According to r2SCAN+rVV10, the reaction SiH2(NEt2)2 → SiH(NEt2)2* + H* (SiH2(NEt2)2 = bis(diethylamino)silane) at a full inhibitor layer of (dimethylamino)trimethylsilane (bound by SiMe3(NMe2) → SiC5H14N* + ½ H2; 1.9 per nm²) on clean (0001) surface of ruthenium (lateral cell area: 1.57 nm²) (remark: the inhibitors move aside, over an unknown barrier) has a reacting Si-H distance at the transition state of 2.30 Å and a reacting H-Ru distance at the transition state of 1.62 Å.

According to r²SCAN, the Al–H complex (Al_Ga–Hᵢ) in InGaZnO₄ (IGZO) (space group P2/m, No. 10) (Ga and Zn ordered in rows, charge +1, C1 but nearly Cs symmetry, atom: the defect's H, with 1 O as neighbours) has a single-atom (Einstein) wavenumber (stiffest axis, with all other atoms held) of 3567 cm-1, a single-atom (Einstein) wavenumber (middle axis, with all other atoms held) of 820 cm-1 and a single-atom (Einstein) wavenumber (softest axis, with all other atoms held) of 659 cm-1.

According to rev-vdW-DF2//r2SCAN+rVV10, the reaction Mo(PhEt)2 → Mo(PhEt)* + PhEt (Mo(PhEt)2 = bis(ethylbenzene)molybdenum) on a-SiO₂ (4.1 OH/nm²) (lateral cell area: 1.45 nm²) (remark: not checked against measurements; one patch of a glass that a learned potential made; the slab has a lower form) has a reaction energy (from the separated reactants to the separated products) of 1.64 eV.

According to HSE, a vanadium interstitial defect in zinc-blende SiGe (space group F4̄3m, No. 216) (chemically ordered alloy, total spin moment of 4 μ_B in the +1 charge state and 3 μ_B in the 0 charge state, with the 0 state in a metastable geometry) (remark: a lower electronic state was found; one charge would lose its carrier to a band) has a transition level above valence band (+1/0) of 1.13 eV and a transition level below conduction band (+1/0) of -0.04 eV.

According to HSE06 on r2SCAN+rVV10 geometries, a freestanding Hf₀.₅Zr₀.₅O₂ membrane with (100) faces and 6 cation layers, derived from the monoclinic P21/c polymorph (Hf and Zr occupying alternate planes, O adatoms in a peroxide configuration, 2 per side per 27 Å² surface cell) (remark: not checked against measurements) has a surface energy (mean of both faces, relative to the crystal and free O2 at 0 K) of 2.18 J/m², an energy relative to the bulk monoclinic (P21/c) phase and free O2 at 0 K of 621.7 meV per cation, an energy change from the bare film (per O added as a peroxide, taking up O2, negative if favorable) of 0.397 eV, a magnitude of the difference between its faces' vacuum levels of 0.01 eV and a change in ionisation energy from the bare film (from the bulk band edge, mean of both faces) of 1.52 eV.

According to GGA-PBEsol, wurtzite-structure Al₀.₆₇Sc₀.₃₃N with 8.33% of its cation sites occupied by Ga ((0001) film, -2% epitaxial strain, one Al₂₈Sc₁₆Ga₄N₄₈ SQS supercell) (remark: not checked against measurements) has a longitudinal sound speed along c at open circuit of 8.65 km/s.

According to ωB97M-V//ωB97X-D3(BJ), gaseous RuCl2(CO)4 (name: tetracarbonyldichlororuthenium) has a Cl 3p share of the orbital emptied by vertical ionization of 62 %, a Ru 4d share of the orbital emptied by vertical ionization of 33 % and a root-mean-square radius of the orbital emptied by vertical ionization of 2.0 Å.

At the HSE06 + transition-state theory with a kT/h prefactor level, regular network In-O bond near the interface of a-InGaZnO₄ with an a-Al₂O₃ overlayer (2.0 Å into the amorphous InGaZnO4 from interface 1, total charge 0, reaction: In-O + H2 → In-H + H-O) (remark: one path at one site in one model; the bonds that change differ from those named; an end point may not be fully relaxed; not checked against measurements) shows a log10 of the zero-point-corrected forward rate per second (at 125 °C) of 4.3, a log10 of the zero-point-corrected forward rate per second (at 400 °C) of 8.1, a log10 of the zero-point-corrected reverse rate per second (at 125 °C) of -3.8 and a log10 of the zero-point-corrected reverse rate per second (at 400 °C) of 3.2.

According to rev-vdW-DF2 on r2SCAN+rVV10 geometries, the reaction Ta-N + H2O → Ta-OH + H-N of one molecule with one Ta-N bond in amorphous Ta3N5 (at one 1.93 Å bond picked for a low transition state and for a low product, with the attacked Ta bonded to 6 N, and the leaving N to 2 Ta at an angle of 145° to the bond) (remark: barely checked against measurements; a learned potential made the glass; other bonds change too; probably about 0.2 eV too low, to judge by coupled cluster on molecules; the search is unsure in glasses with a metal; the attacked bond doesn't fully break) has a transition-state energy (relative to the free gas and the empty glass) of -0.23 eV.

According to rev-vdW-DF2, Hf(HN(CH3)2)Cp(NH) adsorbed on Hf/N-terminated HfN(100) (remark: the program warned about an electronic state) has a longest Hf-C bond length within the adsorbate of 2.57 Å and a longest C-C bond length within the adsorbate of 1.44 Å.

According to transition-state theory on rev-vdW-DF2//r2SCAN+rVV10, the reaction [C2H5O]* + HfCl4 → Cl* + [C2H5O]HfCl3 at a full inhibitor layer of ethanol (bound by EtOH → C2H5O* + ½ H2; 5.9 per nm²), less one molecule per cell, on clean (110) surface of molybdenum (1.54 nm² periodic slab, gas held at 10 Pa) (remark: not checked against measurements; from a constrained structure, not a true saddle; the reference layer relaxed to a lower form; the top may be a constrained point on the way into the layer; with estimated vibrations) has a log10 of the reverse rate constant in s⁻¹ (250 °C) of 0.1 and a log10 of the reaction probability per collision (250 °C) of -9.7.

At the GGA-PBEsol level, Co on W's site in WSi2 (space group I4/mmm) (remark: not checked against measurements; it's magnetic in only some functionals) shows a formation energy relative to that of Co's most stable site (extreme W-rich limit, where a native defect costs no energy) of 3.40 eV, a formation energy relative to that of Co's most stable site (extreme Si-rich limit, where a native defect costs no energy) of 0.00 eV and a formation energy relative to that of Co's most stable site (chemical potentials midway between their two extremes) of 0.00 eV.

At the LAK on r2SCAN geometries level, an In atom (neighbours O at 2.06, 2.16, 2.20, 2.22 and 2.34 Å; nearest metal Ga at 2.97 Å; 2.31 Å from the defect) at an O vacancy (charge +1; the missing O was bonded to 2 In and 2 Zn; nearest metals In at 1.9 Å, Zn at 2.2 Å, In at 2.3 Å, Zn at 2.6 Å and In at 3.4 Å) in amorphous indium gallium zinc oxide with an atomic ratio of In:Ga:Zn = 4:2:3 (remark: a learned potential made the glass; this form is never the stable one in HSE06) shows a net s spin on the atom (in its PAW sphere) of 0.038 electrons, a net p spin on the atom (in its PAW sphere) of 0.040 electrons and a net d spin on the atom (in its PAW sphere) of 0.008 electrons.

According to r2SCAN + harmonic transition-state theory, a Si dangling bond (backed by three Si, a centre of the Pb family) near the interface of SiO₂/Si₀.₇₅Ge₀.₂₅(110) strained to Si (0.9 Å into the Si0.75Ge0.25 from interface 1, total charge 0, reaction: Si• + H2 → Si-H + H) (remark: one path at one site in one model; the released atom ends up bonded, not free; the reactants have a lower arrangement; only H's modes are counted; no tunnelling; the same calculation in HSE06 missed its lab check) has a kinetic isotope effect on the forward rate, hydrogen over deuterium (at 125 °C) of 4.2 and a kinetic isotope effect on the forward rate, hydrogen over deuterium (at 400 °C) of 2.8.

According to HSE06-D3//r2SCAN+rVV10, AlMe2Cl adsorbed on amorphous Si3N4 with 4.3 NH2 and 4.3 NH per nm² (molecular adsorbate, areal density 0.86 nm⁻²) (remark: not checked against measurements; one small patch, and a learned potential made the glass; counts from the monomer, though the vapour can be largely dimers; the surface is metastable, as it has a lower form) has an adsorption energy (negative if bound) of -2.14 eV.

At the r2SCAN+rVV10//rev-vdW-DF2 level, the reaction Ni(CH2CHCH2)(Cp)* + H* → Ni(Cp)* + CH3CHCH2* on Ni(111) (remark: this method puts whole depositions too far uphill) shows a reaction energy (each species adsorbed separately) of -1.40 eV.

According to HSE06-D3(BJ) on r2SCAN+rVV10 geometries, an antiparallel bilayer of Bi2Se3 on InSe midway between AbbA BaCbA and AbbA CbAcB stacking (anion positions in capital letters, lowest plane first, strained to remove the lattice mismatch) (remark: not checked against measurements; rough at this method's coarser settings) has an electrostatic potential step (vacuum above minus below) of 4.3 mV.

At the r²SCAN level, an O atom (bonded to 1 In and 2 Ga; 2.62 Å from the defect) at interstitial H (charge -1; as H on metal; nearest metals Ga at 1.7 Å, Ga at 1.8 Å, In at 2.7 Å, Zn at 3.0 Å and Ga at 3.3 Å) in amorphous indium gallium zinc oxide with an atomic ratio of In:Ga:Zn = 2:1:2 (remark: not checked against measurements; a learned potential made the glass; usually not the lowest form at this charge; without the cell's charged background, about 0.2 eV higher per unit of positive charge; with the core hole its sign may differ) shows an initial-state O 1s binding-energy shift (relative to its element's mean in the defect-free film) of -0.62 eV and an initial-state O 1s binding-energy shift (relative to the same atom without the defect) of -0.13 eV.

According to RPBE-D3//r2SCAN+rVV10, SiMe3Cl adsorbed on Si(111), with one H on each top Si atom (coverage 0.87 per nm², intact) (remark: not checked against measurements) has an adsorption energy (negative if bound) of -0.30 eV.

At the ωB97M-V without VV10//ωB97X-D3(BJ) level, gaseous AlCl(NMe2)2 (name: chlorobis(dimethylamido)aluminium) (remark: not checked against measurements) shows a mean static electronic polarizability of 15.9 Å³.

According to PBE0-D3(BJ)//ωB97X-D3(BJ), the gas-phase dissociative ionization e⁻ + B(vinyl) → B + C2H3⁺ + 2 e⁻ (remark: not checked against measurements) has a thermochemical threshold energy at 0 K of 12.91 eV.

According to r2SCAN on r2SCAN+rVV10 geometries, a surface Ir atom (bonded to O and 9 Ir, and to Ge of the adsorbate; 1.1 Å below the adsorbate-free surface's top heavy atom; one of 2 alike) beside reacted GeH4 (split into GeH2 (on Ir) and 2 × H (on Ir)) on p(2×2)-O/Ir(111) (0.25 ML, fcc hollow) (0.98 nm⁻² coverage) (remark: other products may be lower) has a Bader charge of Ir (ground state) of 0.07 e and a Bader charge of Ir (with the core hole, counting its charge) of -0.08 e.

According to HSE06 ΔSCF on r2SCAN+rVV10 geometries, a C atom (in CH3S; bonded to 3 H and S) of reacted MeSH (split into CH3S (on Zr) and H (on O)) on (1̄11)-oriented monoclinic ZrO₂ after surface hydroxylation (4.5 × 10¹⁴ OH/cm² in bridging sites) (0.75 nm⁻² coverage) (remark: not checked against measurements; other products may be lower) has a core-level C 1s binding-energy shift (relative to C bonded to 3 H and S in gaseous MeSH) of -2.14 eV.

At the r²SCAN level, the Σ3 (111)[11̄0] symmetric tilt CSL boundary in CsCl-type RuAl with Al substituted by S (1 solute atom per 0.62 nm²) (remark: not checked against measurements; the fracture surfaces are metastable) shows a Rice-Wang change in the work of separation per solute atom (negative if embrittling) (solute left where the cleavage finds it) of -1.38 eV, a change in the work of separation per area (solute left where the cleavage finds it) of -0.36 J/m² and a free-surface segregation energy from a substitutional site in bulk RuAl (negative if bound) (solute left where the cleavage finds it) of -1.90 eV.